Calculated properties

When Ru(0001) slab with a CH<sub>2</sub>CHCHCH<sub>2</sub> adsorbate layer (A = 1.02 nm²) is calculated with r²SCAN+rVV10//rev-vdW-DF2 (remark: a forced packing, past saturation), the mean adsorption energy per adsorbate (negative if bound) (4.9 per nm²) is -1.40 eV.
When an adlayer of tmeda on Si-terminated NiSi2(111) (1.54 nm² cell, tmeda: tetramethylethylenediamine) is calculated with RPBE//rev-vdW-DF2 (remark: not checked against measurements), the mean adsorption energy per adsorbate (negative if bound) (0.7 per nm²) is 0.10 eV, the mean adsorption energy per adsorbate (negative if bound) (1.3 per nm²) is 0.32 eV and the mean adsorption energy per adsorbate (negative if bound) (2.6 per nm²) is 0.18 eV.
When an adsorbed layer of AlF on Al-terminated Al<sub>3</sub>Ta(110) (A = 1.4 nm²) is calculated with RPBE//rev-vdW-DF2 (remark: not checked against measurements; lies above a mixture of thinner and denser layers in rev-vdW-DF2), the mean adsorption energy per adsorbate (negative if bound) (2.2 per nm²) is -1.40 eV and the mean adsorption energy per adsorbate (negative if bound) (4.3 per nm²) is -1.46 eV.
When Mo(110) slab with an AlCl adsorbate layer (A = 1.12 nm²) is calculated with rev-vdW-DF2 (remark: not checked against measurements), the mean adsorption energy per adsorbate (negative if bound) (0.9 per nm²) is -2.71 eV, the mean adsorption energy per adsorbate (negative if bound) (7.1 per nm²) is -2.99 eV, the mean adsorption energy per adsorbate (negative if bound) (8.9 per nm²) is -2.99 eV, the mean adsorption energy per adsorbate (negative if bound) (10.7 per nm²) is -2.88 eV, the mean adsorption energy per adsorbate (negative if bound) (11.6 per nm²) is -2.61 eV and the mean adsorption energy per adsorbate (negative if bound) (12.5 per nm²) is -2.41 eV.
We ran optB88-vdW//rev-vdW-DF2 on an adlayer of PF3 on Mo/Si-terminated tetragonal MoSi2(110) (1.25 nm² cell) (remark: not checked against measurements) and found that its mean adsorption energy per adsorbate (negative if bound) (0.8 per nm²) is -1.74 eV, its mean adsorption energy per adsorbate (negative if bound) (1.6 per nm²) is -1.77 eV, its mean adsorption energy per adsorbate (negative if bound) (2.4 per nm²) is -1.79 eV, its mean adsorption energy per adsorbate (negative if bound) (3.2 per nm²) is -1.79 eV, its mean adsorption energy per adsorbate (negative if bound) (4.0 per nm²) is -1.78 eV and its mean adsorption energy per adsorbate (negative if bound) (4.8 per nm²) is -1.80 eV.
We ran RPBE//rev-vdW-DF2 on the NO(ads) layer on C49-TiSi<sub>2</sub>(021) (Si-term., a < c < b) (A = 1.36 nm²) (remark: not checked against measurements; at best metastable in rev-vdW-DF2) and found that its mean adsorption energy per adsorbate (negative if bound) (3.7 per nm²) is -1.67 eV.
We ran r²SCAN+rVV10//rev-vdW-DF2 on Pt(111) slab with an AlCl adsorbate layer (A = 1.29 nm²) (remark: not checked against measurements) and found that its mean adsorption energy per adsorbate (negative if bound) (0.8 per nm²) is -4.53 eV, its mean adsorption energy per adsorbate (negative if bound) (3.1 per nm²) is -4.51 eV, its mean adsorption energy per adsorbate (negative if bound) (4.7 per nm²) is -4.48 eV, its mean adsorption energy per adsorbate (negative if bound) (6.2 per nm²) is -4.47 eV, its mean adsorption energy per adsorbate (negative if bound) (7.8 per nm²) is -4.42 eV and its mean adsorption energy per adsorbate (negative if bound) (10.9 per nm²) is -3.93 eV.
When an adlayer of C6H6 on Si-terminated tetragonal WSi2(112) (1.24 nm² cell) is calculated with r²SCAN+rVV10//rev-vdW-DF2 (remark: not checked against measurements), the mean adsorption energy per adsorbate (negative if bound) (0.8 per nm²) is -1.11 eV and the mean adsorption energy per adsorbate (negative if bound) (1.6 per nm²) is -0.99 eV.
We ran optB88-vdW//rev-vdW-DF2 on an adlayer of CO on Rh(111) (1.01 nm² cell) (remark: lies above a mixture of thinner and denser layers in rev-vdW-DF2) and found that its mean adsorption energy per adsorbate (negative if bound) (13.9 per nm²) is -1.53 eV.
When an adlayer of AlF on Al-terminated γ-TiAl(110) (1.37 nm² cell) is calculated with rev-vdW-DF2 (remark: not checked against measurements; at best metastable in rev-vdW-DF2), the mean adsorption energy per adsorbate (negative if bound) (11.7 per nm²) is -1.89 eV.
When Ni(111) slab with a N(CH<sub>3</sub>)<sub>3</sub> adsorbate layer (A = 0.85 nm²) is calculated with rev-vdW-DF2 (remark: not checked against measurements), the mean adsorption energy per adsorbate (negative if bound) (1.2 per nm²) is -1.11 eV and the mean adsorption energy per adsorbate (negative if bound) (2.4 per nm²) is -0.86 eV.
When an adlayer of CH3 on Ir(211) (1.09 nm² cell) is calculated with r²SCAN+rVV10//rev-vdW-DF2, the mean adsorption energy per adsorbate (negative if bound) (10.1 per nm²) is -2.02 eV and the mean adsorption energy per adsorbate (negative if bound) (11.0 per nm²) is -1.89 eV.